Simulation summary

Within r2SCAN+rVV10, a surface Pt atom (bonded to 9 Pt, and to C of the adsorbate; 0.2 Å above the adsorbate-free surface's top heavy atom) beside the adsorbed product of the step GaMe3 → GaMe2* + Me* on clean Pt(111) surface (adsorbed at a surface density of 0.94 × 10¹⁴ per cm²) (remark: the program warned about the relaxation's electronic state; the product may have lower forms) is found to have a smallest bond length d(Pt–Pt) of 2.77 angstrom, a longest Pt-Pt bond distance of 2.93 angstrom and a Pt–C(ads) bond length of 2.05 angstrom.